Formula, Space group, Functional, Result
orthorhombic AgPtLa, #62, r²SCAN, imaginary part of the dielectric constant due to interband transitions at 3 eV 14; imaginary part of the dielectric constant due to interband transitions at 5 eV 7.8
rhombohedral AgPd8Y3, #160, r²SCAN, imaginary part of the dielectric constant due to interband transitions at 0.5 eV 79; imaginary part of the dielectric constant due to interband transitions at 0.75 eV 63; imaginary part of the dielectric constant due to interband transitions at 1 eV 37; imaginary part of the dielectric constant due to interband transitions at 1.25 eV 30; imaginary part of the dielectric constant due to interband transitions at 1.5 eV 21; imaginary part of the dielectric constant due to interband transitions at 2 eV 22
hexagonal In5Sb, #189, r²SCAN, imaginary part of the dielectric constant due to interband transitions at 0.5 eV 164; imaginary part of the dielectric constant due to interband transitions at 0.75 eV 108; imaginary part of the dielectric constant due to interband transitions at 1 eV 74; imaginary part of the dielectric constant due to interband transitions at 1.25 eV 51; imaginary part of the dielectric constant due to interband transitions at 1.5 eV 35; imaginary part of the dielectric constant due to interband transitions at 2 eV 19
rhombohedral Pd7Ca2SrB2, #166, r²SCAN, imaginary part of the dielectric constant due to interband transitions at 0.5 eV 51; imaginary part of the dielectric constant due to interband transitions at 0.75 eV 50; imaginary part of the dielectric constant due to interband transitions at 1 eV 41; imaginary part of the dielectric constant due to interband transitions at 1.25 eV 36; imaginary part of the dielectric constant due to interband transitions at 1.5 eV 23; imaginary part of the dielectric constant due to interband transitions at 2 eV 17
cubic InZrRu2, #225, r²SCAN, imaginary part of the dielectric constant due to interband transitions at 3 eV 21; imaginary part of the dielectric constant due to interband transitions at 5 eV 10
HoCuGe, P63/mmc, r²SCAN, imaginary part of the dielectric constant due to interband transitions at 0.5 eV 8.0; imaginary part of the dielectric constant due to interband transitions at 0.75 eV 6.6; imaginary part of the dielectric constant due to interband transitions at 1 eV 44; imaginary part of the dielectric constant due to interband transitions at 1.25 eV 42; imaginary part of the dielectric constant due to interband transitions at 1.5 eV 23; imaginary part of the dielectric constant due to interband transitions at 2 eV 19
WMo2, I4/mmm, r²SCAN, imaginary part of the dielectric constant due to interband transitions at 3 eV 25; imaginary part of the dielectric constant due to interband transitions at 5 eV 27
orthorhombic GaIrYCa, #38, r²SCAN, imaginary part of the dielectric constant due to interband transitions at 0.5 eV 47; imaginary part of the dielectric constant due to interband transitions at 0.75 eV 45; imaginary part of the dielectric constant due to interband transitions at 1 eV 42; imaginary part of the dielectric constant due to interband transitions at 1.25 eV 30; imaginary part of the dielectric constant due to interband transitions at 1.5 eV 25; imaginary part of the dielectric constant due to interband transitions at 2 eV 18
orthorhombic Zn3Pd4Hf, #51, r²SCAN, imaginary part of the dielectric constant due to interband transitions at 3 eV 13; imaginary part of the dielectric constant due to interband transitions at 5 eV 7.5
trigonal SnSb11, #156, r²SCAN+rVV10, imaginary part of the dielectric constant due to interband transitions at 0.5 eV 72; imaginary part of the dielectric constant due to interband transitions at 0.75 eV 34; imaginary part of the dielectric constant due to interband transitions at 1 eV 58; imaginary part of the dielectric constant due to interband transitions at 1.25 eV 65; imaginary part of the dielectric constant due to interband transitions at 1.5 eV 63; imaginary part of the dielectric constant due to interband transitions at 2 eV 51
tetragonal AlRu5Hf4, #123, r²SCAN, imaginary part of the dielectric constant due to interband transitions at 0.5 eV 21; imaginary part of the dielectric constant due to interband transitions at 0.75 eV 13; imaginary part of the dielectric constant due to interband transitions at 1 eV 11; imaginary part of the dielectric constant due to interband transitions at 1.25 eV 18; imaginary part of the dielectric constant due to interband transitions at 1.5 eV 22; imaginary part of the dielectric constant due to interband transitions at 2 eV 20
tetragonal AlZn3Mg4Sr2, #115, r²SCAN, imaginary part of the dielectric constant due to interband transitions at 3 eV 9.7; imaginary part of the dielectric constant due to interband transitions at 5 eV 2.6